Calculated properties

Zr2RuAl3 (R-3m) by LDA -> ΔE_f -0.60 eV atom⁻¹
NbMoSSe3 (#156) by GFN1-xTB (tight binding) (remark: doubtful: it relaxed to a cell whose proportions differ from the given one's by over 8%) -> cell volume per atom 18.2 Å3/atom
YIr (#194) by PET-OMat-S (machine-learned potential) -> isotropic shear modulus μ (Hill approximation) 40.82 GPa, Young's modulus (Voigt–Reuss–Hill average) 108.8 GPa, C11 147.4 GPa, C12 76.56 GPa, C13 81.23 GPa, C33 215.1 GPa
Ca4N2HI (#166) by PET-MAD-S 1.6+D3(BJ) (machine-learned potential) -> C44 35.53 GPa, Poisson's ratio from the Hill-averaged bulk and shear moduli 0.194, polycrystalline longitudinal elastic wave velocity v_l 5.534 km s⁻¹, transverse wave speed c_T in a polycrystalline solid 3.410 km s⁻¹, Debye temperature Θ_D from the average sound velocity 420.9 K
MoNiAl2 (#225), +3% biaxial strain in (001), no Poisson relaxation by HSE06 (remark: doubtful) -> ΔE vs. the undeformed cell 26.73 meV/atom
ordered Ti0.5Zr0.5 (#11), in the TiTa lattice by HSE06 -> calculated energy gap 0.00 eV
ordered Mg0.75Zn0.25O (#12), under an applied pressure of 3 GPa by HSE06+BSE -> refractive index at 589 nm including excitonic effects 1.917
Ta2W2Mo (I4mm) by r2SCAN -> unit-cell edge length a 3.205 Å, lattice parameter c 16.10 Å, theoretical density 16.57 g/cm3, avg. NN distance r_NN 2.756 Å